With GGA-PBE, we obtain for a neutral carbon-site vacancy in CSi₇ in #115 (32 atoms per supercell) a density of states within about 0.4 eV of the Fermi energy of 0.103 states/eV per atom.
Calculations on Sn4S3Se2Te3 in Pm with PBE+D3 yield a density of states within about 0.4 eV of the Fermi energy of 0.284 states/eV per atom.
With GGA-PBEsol, we obtain for a neutral tantalum-site vacancy in Si₄TaTi in #22 (48 atoms per supercell) a density of states within about 0.4 eV of the Fermi energy of 0.307 states/eV per atom.
With GGA-PBEsol, we obtain for a neutral titanium-site vacancy in ordered Hf₀.₈Ti₀.₂C in #166 (40 atoms per supercell) a density of states within about 0.4 eV of the Fermi energy of 0.252 states/eV per atom.
With r2SCAN+rVV10, we obtain for NbS₂Se₂Te₄W₃ in #6 (remark: doubtful) a density of states within about 0.4 eV of the Fermi energy of 0.296 states/eV per atom.
Calculations on bismuth substituting for tantalum in CNTaTi in #160 (1/7 substitution) with DFT-LDA yield a density of states within about 0.4 eV of the Fermi energy of 0.321 states/eV per atom.
Calculations on silicon substituting for aluminum (site 3 of 5) in AgAl₄ in #187 (1/32 substitution) with GGA-PBEsol yield a density of states within about 0.4 eV of the Fermi energy of 0.377 states/eV per atom.
With r2SCAN+D3(BJ), we obtain for a neutral silicon-site vacancy in Si₂TaTi in #187 (36 atoms per supercell) a density of states within about 0.4 eV of the Fermi energy of 0.535 states/eV per atom.
With GGA-PBE, we obtain for a neutral sulfur-site vacancy in millerite (nickel(II) sulfide) (30 atoms per supercell) a density of states within about 0.4 eV of the Fermi energy of 0.557 states/eV per atom.
With vdW-DF-cx, we obtain for Zr3WO8 in P1 a density of states within about 0.4 eV of the Fermi energy of 0.379 states/eV per atom.
With WC, we obtain for ordered PtSi₀.₂₅Ge₀.₇₅ in #6 a density of states within about 0.4 eV of the Fermi energy of 0.273 states/eV per atom.
Calculations on arsenic substituting for silicon (next to 2 Mo, 5 Si and 3 W) in ordered W₀.₅Mo₀.₅Si₂ in #11 (1/16 substitution) with r2SCAN meta-GGA yield a density of states within about 0.4 eV of the Fermi energy of 0.145 states/eV per atom.
Calculations on a neutral nitrogen-site vacancy in MoN (molybdenum mononitride) in #156 (36 atoms per supercell) with GGA-PBEsol yield a density of states within about 0.4 eV of the Fermi energy of 0.475 states/eV per atom.
With PBE+D3(BJ), we obtain for a neutral arsenic-site vacancy (site 3 of 8) in As₄P in #8 (30 atoms per supercell) a density of states within about 0.4 eV of the Fermi energy of 0.263 states/eV per atom.
With GGA-PBE, we obtain for aluminum substituting for gallium (6-fold site) in Ga₃Te₄ in #141 (1/12 substitution) a density of states within about 0.4 eV of the Fermi energy of 0.315 states/eV per atom.
With GGA-PBE, we obtain for Li substituting for Co in CoNiGe2 in Pmc21 (25% Li) a density of states within about 0.4 eV of the Fermi energy of 0.356 states/eV per atom.
Calculations on RuCo3Si8 in Cmmm with PW91 yield a density of states within about 0.4 eV of the Fermi energy of 0.398 states/eV per atom.
Calculations on a neutral tungsten-on-titanium antisite in Se₂Te₂TiW in #156 (24 atoms per supercell) with DFT-LDA (remark: doubtful: the average over energy may be far from the value at the Fermi level itself, and can even change the other way) yield a density of states within about 0.4 eV of the Fermi energy of 0.455 states/eV per atom.
With r2SCAN+rVV10, we obtain for phosphorus substituting for tellurium in CTe₂Ti₂ in #139 (1/10 substitution) a density of states within about 0.4 eV of the Fermi energy of 0.526 states/eV per atom.
Calculations on Nb₂S₇SeW₂ in #6 with LDA+SOC (remark: doubtful) yield a density of states within about 0.4 eV of the Fermi energy of 0.443 states/eV per atom.
With r2SCAN meta-GGA, we obtain for Au₃CuIn₂ in #99 a density of states within about 0.4 eV of the Fermi energy of 0.288 states/eV per atom.
Calculations on MoReS₂Te₂ in #44 with revTPSS yield a density of states within about 0.4 eV of the Fermi energy of 0.391 states/eV per atom.
Calculations on CrSi2-type niobium digermanide with GGA-PBEsol yield a density of states within about 0.4 eV of the Fermi energy of 0.357 states/eV per atom.
With r2SCAN meta-GGA, we obtain for zinc substituting for silicon (next to 4 Si and 4 Zr) in C49 zirconium disilicide (+1.2% biaxial strain in the (001) plane, 1/20 doping) a density of states within about 0.4 eV of the Fermi energy of 0.208 states/eV per atom.
Calculations on α-tantalum hemicarbide in #164 with optB88-vdW yield a density of states within about 0.4 eV of the Fermi energy of 0.272 states/eV per atom.
Calculations on a neutral iron-site vacancy (next to 3 Co, 10 Fe and 1 Pt) in CoFe₆Pt in #166 (32 atoms per supercell) with GGA-PBEsol yield a density of states within about 0.4 eV of the Fermi energy of 0.807 states/eV per atom, a spin polarisation near the Fermi level of -29.11 %, a net magnetic moment of the simulation cell (spin only) of 69.37 μB and a maximum spin magnetic moment on a single atom of 2.742 μB.
With GGA-PBE, we obtain for NiCuAl in P3m1 a density of states within about 0.4 eV of the Fermi energy of 0.596 states/eV per atom.
Calculations on a neutral platinum-on-germanium antisite in PtGe₂ (platinum digermanide) in #58 (24 atoms per supercell) with GGA-PBEsol yield a density of states within about 0.4 eV of the Fermi energy of 0.420 states/eV per atom.
With GGA-PBE, we obtain for nitrogen substituting for carbon in AlCNb₂ in #166 (1/7 substitution) a density of states within about 0.4 eV of the Fermi energy of 0.580 states/eV per atom.
With GGA-PBE, we obtain for aluminum substituting for zinc (6-fold site) in CaZn₅ in #191 (6.67% Al-doped) (remark: doubtful) a density of states within about 0.4 eV of the Fermi energy of 0.300 states/eV per atom.
Calculations on the neutral carbon self-interstitial in C₄Ti₃W in #166 (32 atoms per supercell) with r2SCAN+D3(BJ)-ATM yield a density of states within about 0.4 eV of the Fermi energy of 0.265 states/eV per atom.
Calculations on Ga₅InLaLi in #123 with GGA-PBE yield a density of states within about 0.4 eV of the Fermi energy of 0.411 states/eV per atom.